DFT results

compound, space group, theory, elastic constant (C11) [GPa], elastic constant (C12) [GPa], elastic constant (C13) [GPa], elastic constant (C22) [GPa], elastic constant (C23) [GPa], elastic constant (C33) [GPa]
CuRhZrHf, Amm2, r²SCAN, 223, 154, 124, 146, 115, 239